Calculated properties

DFT-PBE run on NiPdSi₂Ti₂ (P2₁/m) finished: shear modulus (Hill average) = 94.19 GPa, Young's modulus (Hill average) = 238.4 GPa
rev-vdW-DF2 run on ZrWS4 (P2/m) finished: mean distance from the S site to its 3 nearest neighbours = 2.495 Å
rSCAN run on AlSi₃ (P6̄m2) (remark: doubtful) finished: mean Fermi velocity = 13.05 10⁵ m/s
DFT-PBE run on C₆Hf₂Si₃Ta (P3m1) (remark: doubtful: the average over energy may be far from the value at the Fermi level itself, and can even change the other way) finished: density of states within about 0.4 eV of the Fermi level = 0.176 states/eV per atom
PET-OMat-S (machine-learned potential) run on Fe2PtNi5 (P4/mmm) finished: volume = 11.7 Å³ per atom
PET-OMAD-S+D3(BJ) (machine-learned potential) run on ordered MgS₀.₅Se₀.₅ (R3m) finished: energy relative to the P-4m2 order = 2.039 meV/atom
GW (G₀W₀@PBE) run on B3 AgCl, +1% [110] uniaxial strain finished: calculated band gap = 2.80 eV [lab value: unstrained AgCl (Fm-3m): band gap 3.33 eV]
PET-OMAD-S (machine-learned potential) run on TiMo5 (P2/m) finished: volume = 15.3 Å³ per atom